DFT results

Within GFN1-xTB (tight binding), 3R graphite (carbon) is found to have a theoretical band gap E$_{g}$ of 0.00 eV. In the lab, C (diamond, Fd-3m) shows a band gap of 5.4 eV (298 K).
Within HSE12, GaCdCuS$_{3}$ (space group No. 8) (ordered P1 structure with 57% unlike-atom pairs) is found to have a theoretical band gap E$_{g}$ of 1.90 eV.
plutonium (Pu) (space group No. 70) was studied in hybrid DFT (HSE06), where its theoretical band gap E$_{g}$ equals 0.00 eV. Experimentally, Pu (Fddd) has a band gap of 0 eV (γ, orthorhombic, metallic, no gap).
CrCoH$_{6}$ (space group No. 148) was studied in HSE03, where its theoretical band gap E$_{g}$ equals 1.13 eV.